{"compound": "InGaAsP(11-20) slab", "space_group": "#156", "system": "film 8.3 angstroms in thickness", "method": "LDA", "conduction band minimum below the vacuum level [eV]": 4.23}
{"compound": "CdZnSe2(11-20) slab", "space_group": "#160", "system": "film 4.1 angstroms in thickness", "method": "HSE06@PBE", "conduction band minimum below the vacuum level [eV]": 3.39}
{"compound": "ZnSiN2 (zinc silicon nitride)", "space_group": "#160", "system": "(11-20) slab, film 6.2 angstroms in thickness", "method": "PBE0@PBE", "conduction band minimum below the vacuum level [eV]": 3.59}
{"compound": "InGaS2", "system": "two-dimensional structure", "method": "LDA", "remark": "doubtful", "conduction band minimum below the vacuum level [eV]": 4.95}
{"compound": "zinc-blende SnGe(110) slab", "system": "slab thickness 6.5 Å, H-passivated", "method": "PBE+SOC", "conduction band minimum below the vacuum level [eV]": 3.64}
{"compound": "GaNO4", "space_group": "I-4", "system": "(100) surface, 6.8 Å film", "method": "PBEsol", "conduction band minimum below the vacuum level [eV]": 4.67}
{"compound": "zinc-blende cadmium(II) selenide(110) slab", "system": "film 8.6 angstroms in thickness", "method": "PBEsol", "conduction band minimum below the vacuum level [eV]": 4.35, "expt.": "CdSe (hexagonal, P63mc): electron affinity 4.95 eV"}
{"compound": "Cd2SeTe(11-20) slab", "space_group": "#156", "system": "film 6.7 angstroms in thickness", "method": "PBE0@PBE", "conduction band minimum below the vacuum level [eV]": 3.31}
{"compound": "ZnS (zinc monosulfide)", "system": "film with its surfaces parallel to the (10-10) planes, around 13 Å in thickness", "method": "HSE06@PBE", "conduction band minimum below the vacuum level [eV]": 3.54}
{"compound": "MoTe4Br", "system": "neutral missing molybdenum atom in a sheet, 36-site supercell", "method": "LDA", "conduction band minimum below the vacuum level [eV]": 4.39}
{"compound": "Sc2InGaO6(10-10) slab", "space_group": "#164", "system": "film 8.7 angstroms in thickness", "method": "PBE", "conduction band minimum below the vacuum level [eV]": 3.70}
{"compound": "GaBN2(11-20) slab", "space_group": "#156", "system": "film 8.6 angstroms in thickness", "method": "PBEsol", "conduction band minimum below the vacuum level [eV]": 3.08}
{"compound": "monoclinic GaAlO3(100) slab", "space_group": "#12", "system": "film 11.7 angstroms in thickness", "method": "PBEsol", "conduction band minimum below the vacuum level [eV]": 3.73}
{"compound": "RbMnBr3 (rubidium manganese tribromide)", "space_group": "#194", "system": "(10-10) slab, film 19.8 angstroms in thickness", "method": "PBE", "conduction band minimum below the vacuum level [eV]": 3.45}
{"compound": "WSeTe", "space_group": "#160", "system": "two-dimensional structure, 1L", "method": "PBE0@PBE", "remark": "doubtful", "conduction band minimum below the vacuum level [eV]": 3.27}
{"compound": "SrCaPCl(110) slab", "space_group": "#123", "system": "film 6.1 angstroms in thickness", "method": "PBEsol", "conduction band minimum below the vacuum level [eV]": 2.58}
{"compound": "InS (indium(II) sulfide)", "system": "two-dimensional structure", "method": "PBE+D3(BJ)", "conduction band minimum below the vacuum level [eV]": 3.67}
{"compound": "BiSbSTe2", "system": "two-dimensional structure", "method": "LDA", "remark": "doubtful", "conduction band minimum below the vacuum level [eV]": 4.29}
{"compound": "Zn2SeS(11-20) slab", "space_group": "#156", "system": "film 9.7 angstroms in thickness", "method": "r2SCAN+rVV10", "conduction band minimum below the vacuum level [eV]": 3.45}
{"compound": "BP (boron monophosphide)", "system": "film with its surfaces parallel to the (110) planes, roughly 10 Å in thickness, outermost P sites occupied by As", "method": "PBEsol", "conduction band minimum below the vacuum level [eV]": 4.81}
{"compound": "GaAlNAs(11-20) slab", "space_group": "#160", "system": "film 3.6 angstroms in thickness", "method": "PBE+D3", "conduction band minimum below the vacuum level [eV]": 3.42}
{"compound": "Ge2SSe", "space_group": "#26", "system": "two-dimensional structure, 2 ML", "method": "HSE06@PBE", "remark": "doubtful", "conduction band minimum below the vacuum level [eV]": 3.37}
{"compound": "Ga3PAsSb(11-20) slab", "space_group": "#156", "system": "film 8.2 angstroms in thickness", "method": "LDA", "conduction band minimum below the vacuum level [eV]": 4.03}
{"compound": "α-quartz beryllium difluoride(0001) slab", "space_group": "#152", "system": "film 7.0 angstroms in thickness", "method": "r²SCAN", "conduction band minimum below the vacuum level [eV]": 2.15}
{"compound": "GaAl3PSb3(010) slab", "space_group": "#8", "system": "film 4.2 angstroms in thickness", "method": "PW91", "conduction band minimum below the vacuum level [eV]": 3.54}
{"compound": "In2GaAlP4", "space_group": "P3m1", "system": "(11-20) surface, 4.0 Å film", "method": "PBEsol", "conduction band minimum below the vacuum level [eV]": 3.63}
{"compound": "Sc2InGaN4(010) slab", "space_group": "#11", "system": "film 7.9 angstroms in thickness", "method": "HSE06", "conduction band minimum below the vacuum level [eV]": 2.83}
{"compound": "SnGeS4", "space_group": "#10", "system": "two-dimensional structure, 2 ML", "method": "PBE+D3(BJ)", "conduction band minimum below the vacuum level [eV]": 5.60}
{"compound": "Hf2ZrS3Se3", "space_group": "#8", "system": "two-dimensional structure, 3 ML", "method": "PBE+D3(BJ)", "conduction band minimum below the vacuum level [eV]": 5.18}
{"compound": "HfZr4O10(100) slab", "space_group": "#87", "system": "film 8.0 angstroms in thickness", "method": "LDA", "conduction band minimum below the vacuum level [eV]": 3.60}
{"compound": "PbI2", "space_group": "Cmce", "system": "sheet, 2 layers", "method": "HSE06@PBE", "conduction band minimum below the vacuum level [eV]": 3.59}
{"compound": "InGaSe2", "space_group": "P3m1", "system": "sheet, 3 layers", "method": "LDA+SOC", "remark": "doubtful", "conduction band minimum below the vacuum level [eV]": 4.87}